DFT results

With r2SCAN, we obtain for Y2RuIrGa (space group Imm2) (remark: metallic, and in good metals electrons carry most of the heat) a Pugh ratio (K/G) of 3.32, a compressional wave velocity of 4.43 km/s, a vt of 2.05 km/s, an average acoustic velocity of 2.31 km/s, a Debye temperature of 254 K and a theoretical minimum κL of 0.64 W/mK. With r2SCAN+rVV10, we obtain for C12H12N2O2 (space group P2_1/c) a Pugh ratio (K/G) of 1.98, a compressional wave velocity of 4.04 km/s, a vt of 2.22 km/s, an average acoustic velocity of 2.48 km/s, a Debye temperature of 362 K and a theoretical minimum κL of 1.1 W/mK.